Computed values

Task: estimate the r2SCAN+SOC result for PdAu2Zn2(0001) surface (R-3m) (9.5 Å thick film) (remark: doubtful).
Answer: workfunction 4.55 eV

Q: What does DFT-PBEsol give for the (010) surface of Sr3In4Ga2 (C2/m) (4.9 Å film)?
A: The workfunction is 3.35 eV.

Task: estimate the r2SCAN+D3(BJ)-ATM result for Pt2Pd(110) surface (I4/mmm) (7.8 Å thick film).
Answer: workfunction 5.46 eV

Q: What does optB86b-vdW give for Cu2In2Sb(100) surface (C2/m) (17.2 Å thick film)?
A: The workfunction is 4.19 eV.

Task: estimate the hybrid DFT (HSE06) result for Ti3WNi2(110) surface (P4/mmm) (6.6 Å thick film).
Answer: workfunction 4.31 eV

Q: What does BEEF-vdW give for RuZn2Si(10-10) surface (P63/mmc) (10.3 Å thick film)?
A: The workfunction is 4.52 eV.

Task: estimate the DFT (r2SCAN) result for U2Ir2Sn(100) surface (P4/mbm) (11.4 Å thick film) (remark: doubtful).
Answer: workfunction 3.20 eV

Task: estimate the DFT-PBEsol result for V4SiSe8(001) surface (F-43m) (14.9 Å thick film).
Answer: workfunction 4.67 eV